DFT-LDA gives PtSiCSn (P3m1) (at 12 gigapascals) a calculated E_gap of 0.00 eV.
GGA-PBEsol predicts that Zr3TaC4 (Pm-3m) has a density of states within about 0.2 eV of the Fermi energy of 0.206 states/eV per atom.